With ωB97M-V/SMD//B3LYP-D4, we obtain for the third transition state in the aqueous cleavage of the Zn-O bond of Zn(OH)(H2O)2-OZn(OH)(H2O)2 (a cluster model of an oxide of In, Ga, Zn or Sn, such as IGZO or ITO) by HF2⁻ (3 further explicit waters, etchant at 1 mol/L, a path on which the metal first binds the new group; at this point: Zn-O forms and Zn-O breaks) a Wiberg bond index (WBI) for the Zn-O bond to the departing group of 0.05, an IAO net charge q(Zn) of the central atom of 1.57 e, a charge of the departing O atom in the intrinsic atomic orbital basis of -1.05 e and a WBI of the forming Zn–O bond of 0.08.